Computed values

With r2SCAN, we obtain for La3Zn2Ga9 in Immm a formation energy from the elements of -0.55 eV/atom.
Calculations on InSc2S4 in #12 with r2SCAN yield a total magnetic moment per atom of 0.00 μ_B/atom.